First-principles data

silver aluminum sulfide Ag9AlS6 (P1) by r2SCAN meta-GGA -> rise of the highest Raman-active line for 1% of linear compression 12.8 cm⁻¹
yttrium iridium germanide Y5Ir4Ge10 (P4/mbm) by r2SCAN meta-GGA -> rise of the highest Raman-active line for 1% of linear compression 18.7 cm⁻¹
copper cadmium indium sulfide CuCd2InS4 (I-42m) by DFT (PBEsol) -> rise of the highest Raman-active line for 1% of linear compression 13.8 cm⁻¹
iron silicide FeSi3 (P21/m) by r2SCAN meta-GGA -> rise of the highest Raman-active line for 1% of linear compression 21.6 cm⁻¹
thulium cadmium germanide Tm2CdGe2 (P4/mbm) by r2SCAN meta-GGA -> rise of the highest Raman-active line for 1% of linear compression 9.87 cm⁻¹
platinum silicide Pt2Si (I4/mmm) by DFT (PBEsol) -> rise of the highest Raman-active line for 1% of linear compression 10.4 cm⁻¹
silver mercury tin sulfide Ag2HgSnS4 (I-42m) by r2SCAN+rVV10 -> rise of the highest Raman-active line for 1% of linear compression 13.3 cm⁻¹
zirconium cobalt germanide Zr4Co7Ge6 (Im-3m) by r2SCAN meta-GGA -> rise of the highest Raman-active line for 1% of linear compression 15.4 cm⁻¹